Crystal, Space group, Theory, Calculated E_gap [eV]
orthorhombic ReSbOF10, No. 65, HSE06, 4.4
AuAlBi, P4/nmm, r2SCAN, 0.0